crystal; space group; theory; remark; effective mass of electrons [m0]
YInOS2; P4/nmm; optB88-vdW; doubtful; 0.89